wurtzite GeC (space group No. 186)
functional: DFT (LDA)
calculated band gap: 2.31 eV